Simulation summary

GeSc2Se2Te2 (Imm2); r2SCAN; theoretical smallest direct gap: 0.582 eV
AlH3 (Fd-3m); PBEsol; mean clamped-ion dielectric constant: 3.608; zero-frequency electronic refractive index (directional average): 1.899; birefringence Δn (ne − no): 0.000
YNbO4 (P2/c), (001) surface, 5.3 Å film; PBE0@PBE; theoretical bandgap: 6.79 eV; vs observed: bulk YNbO4 (C2/c): optical gap 4.4 eV (luminescence excitation spectrum)
dhcp Co(0001) slab (P6₃/mmc, hexagonal), 6.0 Å film; r2SCAN; magnetic moment per atom: 1.83 μB/atom
Al3As2Sb (Imm2), neutral As-on-Al antisite (next to 2 As and 2 Sb), 30-atom cell; HSE06@PBE; theoretical energy gap between occupied and unoccupied states: 0.638 eV
ordered Mo₃Ga₀.₅Al₀.₅ (Pm3̄, cubic), substitutional cadmium impurity at the gallium site (Cd_Ga), 1 in 4; PW91; electronic density of states near the Fermi level (within about 0.4 eV): 0.448 states/eV per atom
IrO2 (Pa-3), (001) surface, 9.7 Å film; PBE (remark: doubtful: it includes the strain energy of another functional's geometry); surface energy σ: 1.86 J m-2
Nb₃CN₂(112̄0) slab (P6̄m2, hexagonal), 4.5 Å film; PBE; average nearest-neighbor distance ⟨dNN⟩: 2.106 Å; z_max − z_min of the slab's atomic positions: 2.814 Å; shortest interatomic distance: 2.056 Å
Co₂CrFe₃O₈ (R3̄m, rhombohedral); PBE (remark: not the ground state); V/N: 9.8 Å^3/atom
CoNi₃Si₈ (Cmmm, orthorhombic); LDA; electronic density of states near the Fermi level (within about 0.4 eV): 0.186 states/eV per atom
ordered PbHf₀.₅Ti₀.₅O₃ (P4/mmm, tetragonal); MACE-MPA-0 (machine-learned potential); V/N: 13.5 Å^3/atom
CoNiGeSi(010) slab (Pmn2₁, orthorhombic), 5.3 Å film; PBEsol; work function Φ: 4.78 eV
ordered Na₀.₅Li₀.₅Nb₂O₅ (C2/m, monoclinic); SevenNet-l3i5 (machine-learned potential); ΔHf: -2.37 eV per atom
CdSbS2Br (C2/m), Se substituting for Br, 25% Se; PBEsol; total spin moment ms of the cell: 1 μB; largest on-site spin moment: 0.421 μB
PbSnO₂ (P4mm, tetragonal), two-dimensional (2D) nanosheet, 1 layer; LDA (remark: doubtful); valence band maximum below the vacuum level: 4.77 eV
ordered SnS₀.₂₅Se₁.₇₅ (Pm, monoclinic); HSE06; theoretical smallest direct gap: 1.205 eV